Computed values

- Al + Ag system (two neutral atoms in free space), lowest electronic state found, positive if the Ag end is positive: scalar-relativistic r2SCAN dipole moment (1.8 Å apart) -0.07 D, dipole moment (2 Å apart) 0.03 D, dipole moment (2.2 Å apart) -0.06 D
- bare, unpassivated amorphous InGaZnO4, C atom (bonded to 3 F and C; C-F 1.33 to 1.34 Å, C-C 1.55 Å) of intact adsorbed hexafluoroacetylacetone (enol), coverage 0.86 per nm²: r2SCAN ΔSCF on r2SCAN+rVV10 geometries (remark: its lab check passed, but had no case like this; one small patch, and a learned potential made the glass; at best metastable, as a reacted form is lower; a bond of the surface opens) core-level C 1s binding energy (from the vacuum level of the adsorbate-free surface, calibrated to one measured line) 297.72 eV
- pristine C54 TiSi2(001), surface Ti atom (bonded to 2 H and 8 Si; level with the adsorbate-free surface's top heavy atom) beside intact adsorbed H2, coverage 0.64 per nm²: r2SCAN+rVV10 (remark: the thin slab distorts; the surface is metastable, as it has a lower form) shortest bond length Ti-H 2.03 Å, longest bond length Ti-H 2.04 Å, shortest bond length Ti-Si 2.53 Å, longest bond length Ti-Si 2.86 Å
- Sn-alloyed polar Pca2₁ HfO2 with Sn on 18.8% of cation sites, stress-free, one quasi-random Hf26Sn6O64 cell, single domain, axis 1 the long one and 3 along the polarization as counted from fluorite: DFT-LDA (remark: not checked against measurements) elastic constant C44 93 GPa, elastic constant C55 85 GPa, elastic constant C66 133 GPa
- elemental silicon (Si), complex formed by a substitutional Sn dopant and a substitutional S dopant, net spin 0 μB at charge +2 and 1 μB at charge +1: HISS (remark: such values missed their lab check) relaxation energy (charge +2, from the geometry of charge +1) 0.04 eV, Huang Rhys factor (charge +2, from the geometry of charge +1) 1.3, effective phonon energy (charge +2, along the +2/+1 configuration coordinate) 27 meV, relaxation energy (charge +1, from the geometry of charge +2) 0.03 eV, Huang Rhys factor (charge +1, from the geometry of charge +2) 1.2, effective phonon energy (charge +1, along the +2/+1 configuration coordinate) 25 meV
- fluorinated monoclinic HfO2(-111), with 18.3 F per nm², one impact of a neutral 5 eV Cl atom, incident along the normal, on a line that passes 1.14 Å from F 1.0 Å above the top and 1.30 Å from Hf 0.5 Å below the top, slab at 0 K: r2SCAN meta-GGA (remark: not checked against measurements; one trajectory, not a mean; too near zero to tell its sign) lasting energy change (of the relaxed slab and whatever left it, at rest, over the untouched slab and the free projectile) 0.06 eV
- NH adsorbate on Ru(10-11): optB88-vdW//rev-vdW-DF2 (remark: the same calculation in rev-vdW-DF2 missed its lab check) formation energy (against NH3(g) and H2(g)) -0.95 eV
- aqueous conversion of [Ru(C2H4NO2)(H2O)4]⁺ (octahedral, singlet, ligand bound by 1 amine N and 1 carboxyl O) to [Ru(C2H4NO2)(H2O)5]⁺ (octahedral, singlet, ligand bound by 1 amine N), balanced by liquid water; ligand, in any protonation state: glycinate: PBE0-D3(BJ)/SMD//B3LYP-D4 with no outer waters (remark: not checked against measurements) standard Gibbs energy change at 25 °C 36.9 kJ/mol
- amorphous In-Ga-Zn oxide (In:Ga:Zn = 1:1:2), O atom (bonded to 1 In and 3 Zn; 2.70 Å from the defect) at an O vacancy (charge +2; the missing O was bonded to 2 In and 2 Zn; nearest metals Zn at 2.1 Å, In at 2.1 Å, In at 2.5 Å, Zn at 2.7 Å and Zn at 3.3 Å): HSE06 on r2SCAN geometries (remark: such values missed their lab check; a learned potential made the glass) quadrupole coupling C_Q of ¹⁷O -2.24 MHz
- L11 PtCu (space group R-3m): TASK (remark: not checked against measurements) product ρλ of resistivity and mean free path (constant mean free path, along a) 6.69 ×10⁻¹⁶ Ω m², product ρλ of resistivity and mean free path (constant mean free path, along c) 15.9 ×10⁻¹⁶ Ω m², product ρλ of resistivity and mean free path (constant mean free path, averaged over directions) 8.29 ×10⁻¹⁶ Ω m²
- CH3NH surface species on a NiSi2(111) slab with silicon termination: rev-vdW-DF2 (remark: this method missed its lab check) formation energy (against CH4(g), NH3(g) and H2(g)) 0.06 eV
- C2H5* -> CH3CH* + H* on γ-TiAl(110) with Al termination: rev-vdW-DF2 (remark: this method missed its lab check) activation barrier from the adsorbed reactant 0.71 eV
- Σ41 (540)[001] symmetric tilt grain boundary in bcc Mo: DFT (PBEsol) (remark: the same calculation in r2SCAN missed its lab check) grain boundary energy 1.420 J/m²
- gas-phase reaction Al(CH3CH(CH2)CH3)2(CH2CHCH2) → Al(CH3CH(CH2)CH3)(CH2CHCH2)(CH3CHCH2) + CH3: a collision-limit estimate on r2SCAN-D4//PBE0-D3(BJ) with Lindemann falloff (remark: not checked against measurements) log10 of an upper bound on the rate constant in s⁻¹ (300 °C, in 100 Pa of N2) -7.2
- freestanding Hf0.5Zr0.5O2 membrane with (010) faces and 6 cation layers, derived from the polar oIII polymorph (Pca2_1), polar axis c, Hf and Zr in alternate planes, with 1 × (O replaced by NH) on each face per 27 Å² cell: r2SCAN+rVV10 (remark: not checked against measurements; sensitive to the arrangement of H) mean bond length of O bound to 4 cations (at the face with the higher vacuum level) 2.20 Å, mean Bader charge of O bound to 4 cations (at the face with the higher vacuum level) -1.35 e
- non-crystalline In-Zn oxide of metal composition In:Zn = 1:3, O atom (bonded to 3 In and 1 Zn; 3.79 Å from the defect) at interstitial H (charge +1; as a hydroxyl; nearest metals Zn at 2.3 Å, In at 2.7 Å, Zn at 2.7 Å, Zn at 2.8 Å and In at 2.8 Å): r2SCAN meta-GGA (remark: not checked against measurements; a learned potential made the glass; without the cell's charged background, about 0.2 eV higher per unit of positive charge; with the core hole its sign may differ) initial-state O 1s binding-energy shift (relative to its element's mean in the defect-free film) 0.10 eV, initial-state O 1s binding-energy shift (relative to the same atom without the defect) 0.02 eV
- monoclinic gallia, interstitial Al atom, in the lowest form on its migration path: DFT (PBEsol) (remark: a rival form or path lies close; not checked against measurements) relaxation volume (charge +3, Fermi level at the valence band top) 11.9 Å³, relaxation volume (charge +3, Fermi level at the conduction band bottom) 33.8 Å³
- [CoF2(H2O)4]⁺(aq) + F⁻(aq) ⇌ [CoF3(H2O)3](aq) + H2O: r2SCAN-D4/SMD//B3LYP-D4 with no outer waters (remark: the same calculation in ωB97M-V/SMD missed its lab check; the method's mean absolute error on like measurements is 8.8 log units) log10 of the binding constant at 25 °C 16.9
- Zr-alloyed BaTiO3 perovskite with 5 Zr on the Ti sublattice per 8 formula units, one quasi-random cell, stress-free, space group Amm2: DD-PBE0 on r2SCAN+rVV10 geometries (remark: not checked against measurements; functionals give different space groups) calculated band gap 4.45 eV
- a-Si4O5N2, one triplet O2 molecule, at one cell's bottleneck, in a ring of 8 Si, 3 N and 5 O atoms, centred 1.96 Å from the nearest atom of the undisturbed glass, closest contact O to O 2.42 Å, at the transition state: r2SCAN+rVV10 (remark: a learned potential made the glass; the search can miss sites where the gas takes an electron or reacts) harmonic wavenumber of the guest with the glass held still (highest mode) 1620 cm-1, harmonic wavenumber of the guest with the glass held still (2nd highest mode) 290 cm-1, harmonic wavenumber of the guest with the glass held still (3rd highest mode) 270 cm-1, harmonic wavenumber of the guest with the glass held still (4th highest mode) 170 cm-1, harmonic wavenumber of the guest with the glass held still (5th highest mode) 80 cm-1
- gas-phase reaction BiH2(NMe2) → BiH3 + MeN=CH2: r2SCAN-D4//PBE0-D3(BJ) (remark: not checked against measurements) activation enthalpy at 298 K (one step) 246.7 kJ/mol
- GaN (space group P63mc), wurtzite structure, in biaxial tension in (0001), equal strains in the plane, free along its normal: r2SCAN meta-GGA strain energy (at 12% biaxial strain) 338.6 meV/atom, strain energy (at 14% biaxial strain) 435.1 meV/atom, strain energy (at 15% biaxial strain) 484.2 meV/atom, strain energy (at 15.2% biaxial strain) 496.3 meV/atom, strain energy (at 16% biaxial strain) 476.6 meV/atom
- one Zn atom on free-standing monolayer 1H-MoS2 with three empty S columns about one ring: RPBE on r2SCAN+rVV10 geometries (remark: not checked against measurements; leaving the opening costs more) barrier to pass through the sheet from where it lands 2.21 eV
- electron-induced dipolar dissociation of gaseous TaH2Cl into H⁻ and TaHCl⁺: CCSD(T)//ωB97X-D3(BJ) (remark: not checked against measurements) thermochemical threshold energy at 0 K 9.98 eV